## Ag3AuSn2Ti2Te8 [C2]
r2SCAN+D3(BJ) results
energy of mixing from Ag2SnTiTe4 and Au2SnTiTe4 in the Fmm2 structure: 0.515 meV/atom